Calculated properties

Compound & Space group & System & Theory & Remark & Result \\
\hline
Br & I4/mmm & - & r2SCAN+rVV10 & - & average DOS within approximately ±0.2 eV of the Fermi level 0.407 states/eV per atom; average electron speed at the Fermi level 13.37 10⁵ m/s \\
MgPb$_4$SSe$_4$ & I4/m & under 3 GPa pressure & r²SCAN & - & calculated band gap 1.05 eV \\
Chevrel-phase Mo$_6$AgSe$_8$ & - & - & optB88-vdW & - & average DOS within approximately ±0.4 eV of the Fermi level 0.566 states/eV per atom \\
MgCd$_3$S$_4$ & I$\bar{4}$2m & - & HSE & - & calculated E$_g$^dir 2.672 eV \\
KUCuS$_3$ & Cmcm & ε_[001] = +1%, uniaxial & AM05 & - & average DOS within approximately ±0.4 eV of the Fermi level 1.020 states/eV per atom; spin polarisation of the electronic states near the Fermi level 97.58 %; maximum spin magnetic moment on a single atom 1.980 Bohr magnetons \\
tritin tetraoxide & P2$_1$/c & (100) plane strained biaxially by +3% & rev-vdW-DF2 & - & calculated E$_g$^dir 2.438 eV \\
RbCdInI$_4$Br$_2$ & C2 & (001) plane strained biaxially by -1.5% & GGA-PBEsol & - & mean atomic volume 40.8 Å³ per atom \\
Ag$_2$NiGeSe$_4$ & I$\bar{4}$ & (001)-layered antiferromagnetic order & GGA-PBEsol & - & magnetic moment per atom 0.00 μB/atom \\
Zr$_4$TiS$_5$ & C2/m & - & SevenNet-0 (machine-learned potential) & - & formation energy -1.39 eV atom⁻¹ \\
Li$_3$SbSSe$_3$ & R3m & - & SevenNet-0 (machine-learned potential) & - & formation energy -0.74 eV atom⁻¹ \\
Ni$_3$In$_2$Sn$_3$ & R$\bar{3}$m & - & MACE-MPA-0 (machine-learned potential) & - & lowest q = 0 optical phonon frequency ν$_{opt}$ (minus sign if imaginary) -88.57 cm⁻¹ \\
Ca$_2$Ge$_4$Se$_3$S$_3$ & P2/m & - & DFT-LDA & - & direction-averaged hole mass m$_h$ (harmonic mean) 0.204 m_0; G$_{Hill}$ 46.69 GPa; Hill-averaged Young's modulus 114.0 GPa; Poisson's ratio from the Hill-averaged bulk and shear moduli 0.221; longitudinal acoustic velocity (polycrystalline average) 5.336 km s⁻¹ \\
CrGaF$_6$ & R$\bar{3}$ & lattice fixed to that of CrAlF$_6$ & GGA-PBEsol & - & maximum spin magnetic moment on a single atom 2.793 Bohr magnetons; magnetocrystalline anisotropy energy (positive for an easy axis) 0.001 meV per atom; uniaxial magnetocrystalline anisotropy constant K$_u$ (positive for easy axis) 0.021 MJ/m³; orbital magnetic moment of the most magnetic element -0.040 Bohr magnetons \\
TaW$_3$S$_7$Te & P3m1 & - & HSE06+D3(BJ) & doubtful: it includes the strain energy of another functional's geometry & formation energy -0.90 eV atom⁻¹ \\
Na$_2$FeC$_5$N$_6$H$_4$O$_3$ & Pnnm & (001) plane strained biaxially by -2% & GGA-PBEsol & - & CBM effective mass 9.14 m_0 \\
SrPb2SnTe4 & P4/mmm & +2.25% shear strain between [110] and [001] & GGA-PBEsol & - & CBM effective mass 0.13 m_0 \\
CoTaMo4 & Cmmm & - & PBEsol+SOC & - & magnetic moment per atom 0.32 μB/atom \\
GaSeCl & Pmmn & - & HSE06+D3 & - & strong-absorption onset (α = 10 μm⁻¹) 3.231 eV; reflectance at 589 nm 19.95 %; index of refraction at 589 nm 2.614; extinction coefficient κ (λ = 589 nm) 0.043; index of refraction at 193 nm 2.327; extinction coefficient κ (λ = 193 nm) 1.458 \\
Sb$_4$N$_6$O & Pnnm & - & GGA-PBEsol & - & calculated band gap 1.01 eV \\
CN$_6$O & Pnma & under 1 GPa pressure & DFT-LDA & - & calculated E$_g$^dir 3.387 eV \\
Pd$_8$SbP$_2$ & C2/m & (100) plane strained biaxially by +1.5% & HSE & - & calculated band gap 0.00 eV \\
AsTe & Fm-3m & +0.5% uniaxial strain along [001] & PBEsol+SOC & - & mean atomic volume 25.1 Å³ per atom \\
manganese mononitride & I4/mmm & - & BEEF-vdW & - & magnetic moment per atom 0.00 μB/atom \\
In$_5$GaP$_3$Sb$_3$ & Pmm2 & - & SevenNet-l3i5 (machine-learned potential) & - & mean atomic volume 30.2 Å³ per atom \\